First-principles data

When cubic Cs<sub>2</sub>AgScF<sub>6</sub> [Fm-3m] is calculated with DFT (r2SCAN), the cell volume per atom is 18 Å3/atom.

When Sc4CSb2 [I4/mmm] is calculated with DFT (r2SCAN), the cell volume per atom is 21 Å3/atom.

We ran DFT (PBE) on K7AsTe2 [C2/m] and found that its cell volume per atom is 49 Å3/atom.

When orthorhombic ClF<sub>5</sub> [Cmc2<sub>1</sub>] is calculated with DFT (r2SCAN), the cell volume per atom is 15 Å3/atom.

We ran r2SCAN+U on monoclinic LiAgFeF<sub>6</sub> [C2] and found that its cell volume per atom is 13 Å3/atom.

When rhombohedral ScFeCo<sub>2</sub> [R-3m] is calculated with DFT (PBE), the cell volume per atom is 14 Å3/atom.

We ran r2SCAN+U on trigonal Ba<sub>2</sub>MnFeO<sub>6</sub> [P-3m1] and found that its cell volume per atom is 13 Å3/atom.

We ran r2SCAN+rVV10 on YICl [P21/m] and found that its cell volume per atom is 33 Å3/atom.